Computed values

Compound  Space group  Functional  Enthalpy of formation [eV per atom]
Hf3InN  Pm-3m  r2SCAN  -0.80
Zr3Ru4In  R-3m  r2SCAN  -0.63
SrCu2O2  I41/amd  r²SCAN+rVV10  -1.55
Ag3Cd  P4/mmm  r2SCAN  -0.03
ThCu2Sn2  P4/nmm  r2SCAN  -0.37
YbY15Pt16P16  Fmm2  r2SCAN  -1.51
Fe5B6  Cmmm  r²SCAN+rVV10  -0.20
CaAu2Al3  C2/m  r2SCAN  -0.61